According to rVV10+SOC, tetragonal MnPbSeTe (P4mm) (remark: not the ground state) has a net moment of 1.24 μB per atom.
At the PBEsol level, tetragonal NaPtAgGe₂ (I4̄m2) shows a lowest optical phonon at the zone centre (negative if imaginary) of 45.79 cm⁻¹.
According to PET-MAD-S 1.6 (machine-learned potential), Li3InAl2Te6 (I-4) has a volume of 31.1 Å³ per atom.
At the r2SCAN level, rhombohedral ZnInAsSe (R3m) (-0.5% biaxial strain parallel to (0001)) shows a volume of 25.7 Å³ per atom.
According to PBEsol, rhombohedral Ir₃Au (R3̄m) (+2% biaxial strain parallel to (0001)) has a density of states within about 0.2 eV of the Fermi level of 0.934 states/eV per atom, a mean Fermi velocity of 5.153 10⁵ m/s, an energy relative to the unstrained cell of 22.38 meV/atom and a mean in-plane stress, positive in tension of 11.49 GPa.
According to r2SCAN, trigonal YAl₂S₃ (P3̄m1) has a calculated band gap of 0.00 eV.
According to r2SCAN, orthorhombic Ti₃Pt₃PbSi₂ (Imm2) (at the lattice parameters of Ti₃Pt₃GeSi₂) has a mean distance to the nearest neighbour of 2.461 Å and a mean distance from the Pb site to its 10 nearest neighbours of 2.849 Å.
According to PET-MAD-S 1.6 (machine-learned potential), monoclinic Na₂Al₂STeSe₂ (C2) has a shear modulus (Hill average) of 10.17 GPa, a Young's modulus (Hill average) of 27.40 GPa, a Poisson's ratio (Hill average) of 0.347, a longitudinal speed of sound in a polycrystal of 3.672 km/s, a transverse speed of sound in a polycrystal of 1.777 km/s and an elastic Debye temperature of 198.4 K.
At the PBEsol level, rhombohedral CsMg₂Cd₂P₃ (R3̄m) shows a lowest optical phonon at the zone centre (negative if imaginary) of 49.91 cm⁻¹.
According to r2SCAN, tetragonal Nb₆Mo₄CoRu (I4/mmm) has a density of 9.367 g/cm³, a mean distance to the nearest neighbour of 2.757 Å, a lattice constant a of 4.528 Å, a lattice constant c of 19.05 Å, a mean distance from Co to its 14 nearest neighbours of 2.935 Å and a mean distance from Ru to its 14 nearest neighbours of 2.937 Å.
At the r2SCAN level, CaMg2Sb2O8 (P-3) shows a static permittivity of 9.6.
According to MACE-MPA-0 (machine-learned potential), monoclinic ZnTeO₄ (P2/c) ((010) biaxial strain, ε∥ = +3.6%, ε⊥ = 0) has a lowest optical phonon at the zone centre (negative if imaginary) of 66.25 cm⁻¹.
According to rMS-RPBEl, B2 NiMn (Pm-3m) (+4.5% uniaxial strain along [001], other dimensions held) has a density of states within about 0.2 eV of the Fermi level of 0.480 states/eV per atom, a mean Fermi velocity of 4.580 10⁵ m/s, a spin polarisation near the Fermi level of -26.53 %, a largest spin moment on one atom of 3.825 μB, an energy relative to the unstrained cell of 8.356 meV/atom and a uniaxial stress, positive in tension of 7.154 GPa.
At the r2SCAN level, Na3ClBr2 (P-3m1) shows a lowest optical phonon at the zone centre (negative if imaginary) of 64.28 cm⁻¹.
According to HSE06, tetragonal TiTa₂N (P4/nmm) (at the lattice parameters of TiV₂N) has a calculated band gap of 0.00 eV.
At the SCAN+rVV10 level, triclinic In₂AlGa₃P₆ (P1) shows a hole mass (harmonic mean over directions) of 0.234 m_e and an energy of mixing from InAl2P3 and InGa2P3 in the Cc structure of 1.362 meV/atom.
At the r²SCANh level, wurtzite Si₀.₅Ge₀.₅ (pressurized to 4 GPa) shows a calculated band gap of 1.02 eV. Experiment gives Si0.5Ge0.5 (alloy, amorphous) an optical gap of 1.43 eV (film, hydrogenated a-Si,Ge:H, about 50 at.% Ge, magnetron sputtered, Tauc plot).
According to HSE06, HgPbSn2S3Se (Pm) has a calculated band gap of 0.00 eV.
At the HSE06 level, tetragonal CdCuZn₂ (P4/mmm) shows a density of states within about 0.2 eV of the Fermi level of 0.154 states/eV per atom.
At the r²SCAN+SOC level, YCu4Zn2 (I4/mmm) shows an energy of formation of -0.24 eV per atom.
At the DD-r²SCANH level, CNH6F (R3m) (+1.5% biaxial strain in the (0001) plane, other dimensions held) shows a calculated band gap of 11.35 eV.
At the PET-OMat-S (machine-learned potential) level, cubic RuIr₇ (Fm3̄m) (remark: without LO-TO splitting) shows a top optical phonon of 194 cm⁻¹.
At the MACE-MPA-0 (machine-learned potential) level, tetragonal Mg₂Y₆Ga₃Si (I4mm) shows a volume of 24.2 Å³ per atom.
According to LDA, cubic MgPdCuGa (F4̄3m) has a calculated band gap of 0.00 eV.
According to PBEsol, monoclinic Ga₇Sn₃ (C2/m) has a mean distance from the Ga site to its 12 nearest neighbours of 3.097 Å.
According to PET-OMat-S (machine-learned potential), AgAlTe2 (Pmn21) (-0.8% biaxial strain in the (100) plane) has a lowest optical phonon at the zone centre (negative if imaginary) of 19.83 cm⁻¹.
According to HISS+SOC, tetragonal Pd₃AuZn₄ (P4/mmm) has a calculated band gap of 0.00 eV.
According to r2SCAN, trigonal Na₂TiF₆ (P3̄1m) has an energy of formation of -3.46 eV per atom.
At the r²SCAN+D3(BJ)-ATM level, orthorhombic ZnGeO₃ (Amm2) (uniaxial strain ∥ [010]: +0.8%) (remark: without LO-TO splitting) shows a top optical phonon of 843 cm⁻¹.
According to r2SCAN, orthorhombic Ga₃AlP₃N (Pmm2) has a calculated band gap of 0.28 eV.
At the PBEsol level, orthorhombic Zn₄OS₃ (Pmn2₁) (remark: without LO-TO splitting) shows a top optical phonon of 450 cm⁻¹.
According to r2SCAN, trigonal GaAl₃AsSb₃ (P3m1) (+2.4% uniaxial deformation along [0001], cell otherwise fixed) has an energy relative to the unstrained cell of 6.138 meV/atom and a uniaxial stress, positive in tension of 2.887 GPa.